DFT results

crystal	symmetry	case	method	remark	result
antiparallel bilayer of GaSe-type AlS in AbbA AccA stacking	-	registry given bottom first, anions in caps	DFT-LDA	not checked against measurements	total energy relative to AbbA BaaB stacking 45.48 meV per unit cell; interlayer distance between facing atomic planes 3.704 Å
GaN (P63mc) with F on 2.78% of the N sites (1.2×10²¹ cm⁻³)	-	periodic array of neutral dopants, at the undoped r2SCAN lattice, site symmetry m, no spin-orbit coupling	HSE06 on r2SCAN geometries	not checked against measurements; another form is close in energy, and other methods may prefer it	calculated occupied–unoccupied gap of the doped cell on the sampled k-grid 1.994 eV
the reaction Ir(CH2CHCH2)3* → Ir(CH2CHCH2)2* + CH2CHCH2* on Ir(211) precovered with 7.7 O per nm²	-	1.82 nm² cell	rev-vdW-DF2	this method missed its lab check on clean surfaces' barriers	activation barrier relative to the adsorbed reactant 0.79 eV; transition-state energy relative to the gas-phase reactant -1.36 eV
otherwise hydrogen-terminated 4H-SiC(11-20) surface	-	band of the Si-H stretch of SiH bonded to three C (the lower in wavenumber of 2 such; one mode per cell) beside the reacting site before the step SiH4(g) → SiH3* + H* (at two bonded surface atoms (bare Si and bare C)), 1.1 nm² per periodic cell	r2SCAN+rVV10	-	mean internuclear distance r of the bonds taking part in the stretch 1.494 Å; longitudinal Cartesian force constant between the bonded atoms 15.0 eV/Å²
amorphous In-Ga-Zn oxide (In:Ga:Zn = 1:2:1)	-	O atom (bonded to 3 Ga; 3.01 Å from the defect) at an O vacancy (charge 0; the missing O was bonded to 1 In, 1 Ga and 1 Zn; nearest metals In at 1.3 Å, Ga at 1.7 Å, Zn at 3.2 Å, In at 3.4 Å and Zn at 3.5 Å)	r2SCAN meta-GGA	such values missed their lab check; a learned potential made the glass; includes a lasting rearrangement of the glass	C_Q (e²qQ/h) of ¹⁷O 6.38 MHz; EFG tensor asymmetry 0.22
aqueous-phase oxidation of the Si-Si bond of Si(OH)3-Si(GeH3)3 (SiGe cluster model) by HO2⁻	-	multistep oxidation in 1 M etchant with 3 extra explicit solvent waters	ωB97M-V/C-PCM//B3LYP-D4	this method missed its lab check	effective activation Gibbs energy at 25 °C (maximum rise above the lowest preceding minimum, reactants included) 33.6 kJ/mol; per-bond log10 TST rate (rate in s⁻¹) for 1 M etchant at T = 25 °C 6.9
layered hexagonal (held flat) AlN with Ca on 16.7% of the cation sites and Zr on 16.7% of the cation sites	-	clamped to the wurtzite phase's (0001) plane at -1% biaxial strain, one quasi-random Al32Ca8Zr8N48 cell	HSE06 on r2SCAN+rVV10 geometries	this method missed its lab check	calculated bandgap (counting any defect levels) 2.19 eV
bare Ti(0001)	-	ordered monolayer of the amine C12H27N (R-NH2 → RNH2*, R = dodecyl), 5.39 molecules per nm², 2 per cell	rev-vdW-DF2	not checked against measurements; r2SCAN+rVV10's magnetism here may be an artefact	work function of the bare surface 4.56 eV
cubic RhAl	Pm-3m, #221	point defect Cu_Rh	optB86b-vdW on r2SCAN geometries	not checked against measurements	solution energy of Cu relative to bulk Cu and bulk Rh 2.02 eV
a-In-Zn-O (cation ratio In:Zn = 5:1)	-	In atom (bonded to 6 O at 2.06 to 2.61 Å), no defects, quench #4	r2SCAN meta-GGA	such values missed their lab check, which had only other elements; a learned potential made the glass	nuclear quadrupole interaction constant C_Q(¹¹⁵In) 149 MHz; EFG tensor asymmetry 0.82
low-cristobalite SiO2(101) (single-silanol coverage: 4.9 nm⁻²)	-	band of the O-C stretch of CH3 bonded to O (the higher in wavenumber of 2 such; one mode per cell) at the reacting site after the step O-Hf(OMe)3* → O-HfH(OMe)2* + H2C=O (earlier: Hf(OMe)4 monomer binds at O-H and loses OMe as MeOH), 1.6 nm² per periodic cell	DFT (PBEsol)	not checked against measurements; another conformer than in r2SCAN+rVV10; the product may have lower forms	absolute IR intensity A per cell (E-field perpendicular to the surface) 9.0 km/mol
amorphous SnO2	-	reaction Sn-O + CH3OH → Sn-OCH3 + H-O of one molecule with one Sn-O bond, at one 1.93 Å bond picked for a low transition state, with the attacked Sn bonded to 5 O, and the leaving O to 2 Sn at an angle of 141° to the bond	PBE0-D3(BJ) on r2SCAN+rVV10 geometries	the same calculation in r2SCAN+rVV10 missed its lab check on reaction energies; a learned potential made the glass; other bonds change too; the search is unsure in glasses with a metal; the attacked bond doesn't fully break	reaction energy ΔE referenced to the isolated molecule and the bare glass, negative if favorable 0.45 eV